crystal & space group & method & lowest optical vibration [cm⁻¹] \\
\hline
MnWO4 & P2/c & r2SCAN+U & 90 \\